| Formula | Case | Method | Remark | Atomic s spin population ρ_s in the PAW sphere [electrons] | on-site p spin magnetisation within the PAW radius [electrons] |
|---|---|---|---|---|---|
| low-density a-InGaZnO4 model with ρ = 5.53 g·cm⁻³ | O atom (neighbours Ga at 1.85 Å (which has 5 O), Zn at 1.97 Å (5 O), Zn at 1.98 Å (5 O); 2.31 Å from the defect) with the most spin in its sphere at interstitial H (charge 0; as H on metal; nearest metals Zn at 1.8 Å, Zn at 1.8 Å, Zn at 2.8 Å, Ga at 3.1 Å and Ga at 3.1 Å) | r2SCAN | a learned potential made the glass; the structure isn't a minimum in HSE06; this form is never the stable one in HSE06 | 0.005 | 0.199 |